DFT results

- Co3PdGeSi3 in Pm, No. 6: revPBE D(E) averaged from about 0.2 eV below to about 0.2 eV above EF 0.446 states/eV per atom
- NaHg3 in Pm-3m, No. 221: r2SCAN D(E) averaged from about 0.2 eV below to about 0.2 eV above EF 0.288 states/eV per atom, ⟨vF⟩ 9.667 10⁵ m/s
- HgAg3 in Pm-3m, No. 221: r²SCAN+rVV10 D(E) averaged from about 0.2 eV below to about 0.2 eV above EF 0.261 states/eV per atom, ⟨vF⟩ 12.61 10⁵ m/s
- rock-salt EuS, uniaxially strained by +1.6% along [111]: TPSS (remark: doubtful) D(E) averaged from about 0.2 eV below to about 0.2 eV above EF 0.819 states/eV per atom, electron spin polarization in an energy window around EF 83.61 %
- PtNiGeSi in P21/m, No. 11, uniaxially strained by +3% along [100]: PBEsol D(E) averaged from about 0.2 eV below to about 0.2 eV above EF 0.361 states/eV per atom
- Y2TiAlO6 in P4/mmm, No. 123: PBEsol D(E) averaged from about 0.2 eV below to about 0.2 eV above EF 0.360 states/eV per atom, electron spin polarization in an energy window around EF 32.37 %, largest local spin magnetic moment μ_spin 0.326 μB
- TiTe2, freestanding sheet: revPBE D(E) averaged from about 0.2 eV below to about 0.2 eV above EF 0.477 states/eV per atom
- CoNi2Cu in P-6m2, No. 187, with the lattice vectors of RuNi2Cu: WC D(E) averaged from about 0.2 eV below to about 0.2 eV above EF 1.267 states/eV per atom, ⟨vF⟩ 2.657 10⁵ m/s, electron spin polarization in an energy window around EF -70.68 %, largest local spin magnetic moment μ_spin 1.817 μB
- Pt2Pd2GeSi3 in Pm, -1.5% biaxial strain in the (001) plane: LDA D(E) averaged from about 0.2 eV below to about 0.2 eV above EF 0.266 states/eV per atom, strain-induced change in total energy 5.338 meV/atom, avg. in-plane stress (+ = tension) -3.769 GPa
- LaAgAu in P-6m2, No. 187: PBE D(E) averaged from about 0.2 eV below to about 0.2 eV above EF 0.814 states/eV per atom, ⟨vF⟩ 4.389 10⁵ m/s
- Zr2TaNbS4Se4, freestanding sheet: r2SCAN (remark: doubtful) D(E) averaged from about 0.2 eV below to about 0.2 eV above EF 0.465 states/eV per atom
- KCuNbN2 in P-4m2, No. 115, (100)-plane biaxial strain: +1.6%, cell clamped out of plane: PBEsol D(E) averaged from about 0.2 eV below to about 0.2 eV above EF 0.559 states/eV per atom, strain-induced change in total energy 3.553 meV/atom, avg. in-plane stress (+ = tension) 2.143 GPa
- HfWTi2Si4 in Pm, No. 6, (010)-plane biaxial strain: +3%: PBE D(E) averaged from about 0.2 eV below to about 0.2 eV above EF 0.537 states/eV per atom, strain-induced change in total energy 19.07 meV/atom, avg. in-plane stress (+ = tension) 6.549 GPa
- In4P3As in R-3m, No. 166: r2SCAN D(E) averaged from about 0.2 eV below to about 0.2 eV above EF 0.457 states/eV per atom
- CoPtGe2 in P21, No. 4: PBE D(E) averaged from about 0.2 eV below to about 0.2 eV above EF 0.473 states/eV per atom
- InAlPSb in R3m, No. 160, with the lattice vectors of InGaPSb: LDA D(E) averaged from about 0.2 eV below to about 0.2 eV above EF 0.074 states/eV per atom